Calculated properties

- MnNi8Sb in #88: DFT (PBE) magnetic moment per atom 0.00 μB/atom